Task: estimate the RPBE//rev-vdW-DF2 result for the surface reaction NH3(ads) + O(ads) → NH2(ads) + OH(ads) on γ-TiAl(110), Al-terminated (remark: the surface itself rearranges; a lower minimum lies just before the saddle).
Answer: ΔE‡ from the separately adsorbed reactants 1.27 eV